First-principles data

H-covered Si(001)-2×1, strained by +3.0% in its plane, neutral Al atom on Si's site, 2.51 nm² cell
functional: r²SCAN+rVV10
mean Al-host bond distance (Al in the 6th atomic layer): 2.45 Å
mean length of the Al atom's bonds to the host (in the ninth atomic layer): 2.45 Å
mean length of the Al atom's bonds to the host (in the top atomic layer, without that site's H): 2.44 Å